Task: estimate the one-shot HSE06 on r2SCAN+rVV10 orbitals and geometries result for an isolated slab with 5 metal-atom layers built from bulk non-polar Pbcn HfO₂ in the (010) orientation (indices defined for lattice constants 4.9, 5.7, 5.2 Å, nothing adsorbed) (remark: this method missed its lab check; the k-mesh can miss a band edge).
Answer: E_vac − E_VBM(bulk) averaged over both surfaces 8.57 eV

Q: What does one-shot HSE06 on r2SCAN+rVV10 orbitals and geometries give for a free-standing (011) film of 8 cation layers cut from monoclinic (P21/c) ZrO2 (with 3 × (O added as a peroxide) on each face per 38 Å² cell) (remark: this method missed its lab check; the k-mesh can miss a band edge)?
A: The E_vac − E_VBM(bulk) averaged over both surfaces is 8.39 eV.

Q: What does r2SCAN+rVV10 give for a free-standing (001) film of 5 cation layers cut from non-polar orthorhombic (Pbcn) Hf0.5Zr0.5O2 (indexed on a 5.0 × 5.7 × 5.2 Å cell, Hf and Zr in alternate planes, bare) (remark: not checked against measurements; the k-mesh can miss a band edge)?
A: The mean IE of the two faces is 6.80 eV, the average electron affinity (EA) of the top and bottom surfaces is 2.76 eV and the calculated Eg (counting any surface states) is 4.04 eV.